Calculated properties

BEEF-vdW on rev-vdW-DF2 geometries run on pristine (111) facet of Ag, ordered monolayer of the carboxylic acid C3H6O2 (R-COOH → RCOO* + ½ H2, R = ethyl) (remark: this kind of calculation missed its lab check) finished: optimal packing density among 3.97, 4.63 and 5.56 (lowest energy per molecule) = 3.97 molecules/nm²
BEEF-vdW on rev-vdW-DF2 geometries run on pristine (11̄02) face of the α polymorph of Al₂O₃, ordered monolayer of the alcohol C12H26O (R-OH → RO* + H*, R = dodecyl, H* on a surface anion) (remark: this kind of calculation missed its lab check) finished: energetically most favourable coverage on a per-molecule basis, of 2.74 and 4.11 = 4.11 molecules/nm²